Task: estimate the MACE-MPA-0 (machine-learned potential) result for a Pb(Sc) center in YScIn₂N₄ [P2/m] (1 in 4).
Answer: substitution energy 5.54 eV